Calculated properties

[r²SCAN] AgCu2Zn6 (C2/m, monoclinic): density of electronic states at εF = 0.18 per eV per atom
[r²SCAN+rVV10] Cs5NpSe6 (C2/m): distance between the nearest neptunium and selenium atoms = 2.69 Å, distance between the nearest cesium and selenium atoms = 3.49 Å
[r²SCAN] Cu3Na5O16P4 (P-1, triclinic): 3d-projected local density of states at the Fermi level per eV per copper atom = 0.33, 3p-projected local density of states at the Fermi level per eV per phosphorus atom = 0.003, 2p-projected local density of states at the Fermi level per eV per oxygen atom = 0.060
[r²SCAN+rVV10] Cl6FrH (C2/m, monoclinic): convex hull distance ΔE_hull = 27 meV/atom, density = 3.23 g/cm^3, energy of formation including the spin-orbit interaction = -0.844 eV atom⁻¹
[r²SCAN+rVV10] BrLuS (Pmmn, orthorhombic): S quadrupolar coupling constant CQ (absolute value) = 1.67 MHz, highest-frequency S NQR line = 0.886 MHz, main component Vzz of the EFG tensor at Br = -9.88 ×10²¹ V/m², Br-site field-gradient asymmetry parameter = 0.30, Br quadrupolar coupling constant CQ (absolute value) = 73.7 MHz, highest-frequency Br NQR line = 37.4 MHz
[r²SCAN] PtY3 (Cmcm, orthorhombic): magnetic moment per atom = 0.34 μB/atom
[r²SCAN+rVV10] S42Sr17Ta10 (P1, triclinic): E_form = -1.80 eV atom⁻¹
[r²SCAN] CdCu4S8Sn2Zn (P-42m, tetragonal): E_form = -0.55 eV atom⁻¹